| Compound | Space group | Method | Result |
|---|---|---|---|
| C$_{10}$H$_{12}$N$_4$O$_5$S | P1, no. 1 | r2SCAN+rVV10 | 2p-projected electron count per N site in the occupied bands 3.6; VBM-referenced center of mass of the occupied N 2p partial DOS -5.45 eV; 3p-projected electron count per S site in the occupied bands 3.8; VBM-referenced center of mass of the occupied S 3p partial DOS -3.76 eV |
| NiCaBN | P4/nmm, no. 129 | r²SCAN | 3d-projected electron count per Ni site in the occupied bands 8.8; occupied Ni 3d band center relative to the Fermi level -2.34 eV; 2p-projected electron count per B site in the occupied bands 2.3; occupied B 2p band center relative to the Fermi level -4.88 eV; 2p-projected electron count per N site in the occupied bands 4.4; occupied N 2p band center relative to the Fermi level -3.98 eV |
| ZrBaAs$_2$ | R3m, no. 160 | r2SCAN+rVV10 | 5p-projected electron count per Ba site in the occupied bands 6.0; occupied Ba 5p band center relative to the Fermi level -13.57 eV; 4d-projected electron count per Zr site in the occupied bands 2.7; 4s-projected electron count per As site in the occupied bands 1.7; occupied As 4s band center relative to the Fermi level -10.19 eV; 4p-projected electron count per As site in the occupied bands 4.2 |
| SnBa$_4$TeI$_2$ | P2/m, no. 10 | r2SCAN+rVV10 | 5s-projected electron count per Te site in the occupied bands 1.9; occupied Te 5s band center relative to the Fermi level -11.38 eV; 5p-projected electron count per Te site in the occupied bands 5.4; occupied Te 5p band center relative to the Fermi level -3.08 eV; 5p-projected electron count per I site in the occupied bands 5.7; occupied I 5p band center relative to the Fermi level -4.89 eV |
| La2Rh3AuAs4 | P-4m2 | r²SCAN | 5d-projected electron count per La site in the occupied bands 2.2; occupied La 5d band center relative to the Fermi level -2.83 eV; 4f-projected electron count per La site in the occupied bands 0.2; occupied La 4f band center relative to the Fermi level -1.88 eV; 4d-projected electron count per Rh site in the occupied bands 8.3; occupied Rh 4d band center relative to the Fermi level -2.73 eV |
| Zr2Pt9Zn | P4/mmm | r²SCAN | 4d-projected electron count per Zr site in the occupied bands 2.9; occupied Zr 4d band center relative to the Fermi level -3.67 eV; 5d-projected electron count per Pt site in the occupied bands 9.0; occupied Pt 5d band center relative to the Fermi level -3.47 eV; 3d-projected electron count per Zn site in the occupied bands 10; occupied Zn 3d band center relative to the Fermi level -7.02 eV |
| Ga$_4$Rh$_2$LaSr | Amm2, no. 38 | r²SCAN | 5d-projected electron count per La site in the occupied bands 2.1; occupied La 5d band center relative to the Fermi level -2.54 eV; 4f-projected electron count per La site in the occupied bands 0.2; occupied La 4f band center relative to the Fermi level -1.62 eV; 4d-projected electron count per Rh site in the occupied bands 8.4; occupied Rh 4d band center relative to the Fermi level -2.56 eV |
| ZnNa$_2$Si$_2$O$_6$ | C2/c, no. 15 | r²SCAN | 3d-projected electron count per Zn site in the occupied bands 9.9; VBM-referenced center of mass of the occupied Zn 3d partial DOS -3.75 eV; 3p-projected electron count per Si site in the occupied bands 0.9; VBM-referenced center of mass of the occupied Si 3p partial DOS -4.29 eV; 2p-projected electron count per O site in the occupied bands 5.2; VBM-referenced center of mass of the occupied O 2p partial DOS -2.52 eV |
| Rb2PtTe2 | Immm | r2SCAN+rVV10 | 4p-projected electron count per Rb site in the occupied bands 6.0; VBM-referenced center of mass of the occupied Rb 4p partial DOS -11.54 eV; 5d-projected electron count per Pt site in the occupied bands 9.1; VBM-referenced center of mass of the occupied Pt 5d partial DOS -2.40 eV; 5s-projected electron count per Te site in the occupied bands 1.8; VBM-referenced center of mass of the occupied Te 5s partial DOS -10.76 eV |
| NbMnRuZn | F-43m | r²SCAN | 4d-projected electron count per Nb site in the occupied bands 4.5; occupied Nb 4d band center relative to the Fermi level -2.65 eV; 3d-projected electron count per Mn site in the occupied bands 5.6; occupied Mn 3d band center relative to the Fermi level -3.02 eV; 4d-projected electron count per Ru site in the occupied bands 7.5; occupied Ru 4d band center relative to the Fermi level -2.63 eV |
| Sc$_5$Si$_2$S$_2$ | Cmce, no. 64 | r²SCAN | 3d-projected electron count per Sc site in the occupied bands 2.0; occupied Sc 3d band center relative to the Fermi level -2.28 eV; 3p-projected electron count per Si site in the occupied bands 3.3; occupied Si 3p band center relative to the Fermi level -2.94 eV; 3p-projected electron count per S site in the occupied bands 4.8; occupied S 3p band center relative to the Fermi level -5.29 eV |
| Ga$_2$ZnCuY | I$\bar{4}$m2, no. 119 | r²SCAN | 4d-projected electron count per Y site in the occupied bands 2.2; occupied Y 4d band center relative to the Fermi level -2.25 eV; 3d-projected electron count per Cu site in the occupied bands 9.7; occupied Cu 3d band center relative to the Fermi level -3.22 eV; 3d-projected electron count per Zn site in the occupied bands 9.9; occupied Zn 3d band center relative to the Fermi level -7.60 eV |
| ScAu2In | P4/mmm | r²SCAN | 5p-projected electron count per In site in the occupied bands 2.3; occupied In 5p band center relative to the Fermi level -3.67 eV |
| CdMgRbF$_6$ | C2/m, no. 12 | r²SCAN | 4p-projected electron count per Rb site in the occupied bands 6.0; VBM-referenced center of mass of the occupied Rb 4p partial DOS -7.22 eV; 4d-projected electron count per Cd site in the occupied bands 9.9; VBM-referenced center of mass of the occupied Cd 4d partial DOS -4.82 eV; 2p-projected electron count per F site in the occupied bands 5.7; VBM-referenced center of mass of the occupied F 2p partial DOS -1.98 eV |
| Pd$_3$Ta$_2$S$_8$ | Pbam, no. 55 | r²SCAN | 4d-projected electron count per Pd site in the occupied bands 8.8; VBM-referenced center of mass of the occupied Pd 4d partial DOS -3.11 eV; 5d-projected electron count per Ta site in the occupied bands 3.7; 3p-projected electron count per S site in the occupied bands 4.4; VBM-referenced center of mass of the occupied S 3p partial DOS -2.96 eV |
| MnCoRhAl | F-43m | r²SCAN | 3p-projected electron count per Al site in the occupied bands 2.5; occupied Al 3p band center relative to the Fermi level -3.77 eV |